Computed values

ordered Si0.5Ge0.5O2 [Pnc2, no. 30] | DFT (PBEsol) | mixing enthalpy with respect to Pbcn GeO2 and Pbcn SiO2 19.42 meV/atom
rock-salt cesium iodide, (110) surface, 13.5 Å thin film | PBE+D3(BJ) | IP 5.1 eV; vs experimental value: CsI (Pm-3m): ionisation energy 6.4 eV (photoemission threshold)